r²SCAN+U+rVV10 predicts that CoRh2F11 in Iba2 has a magnetisation of 0.41 T and a spin polarisation at Fermi level of -100 %.
DFT (r2SCAN) gives L12 Ag3In a permittivity at 633 nm (ε1) of -21 and a permittivity at 633 nm (ε2) of 8.2.
r²SCAN+rVV10 gives ordered Cs0.5Rb0.5Br in P4/mmm, No. 123 a mean Bader charge (Cs) of 0.82 e, a mean Bader charge (Rb) of 0.85 e and a mean Bader charge (Br) of -0.84 e.
r²SCAN+rVV10 predicts that Cs2TcBr2Cl4 in C2/m has a volume of 30.3 Å³ per atom.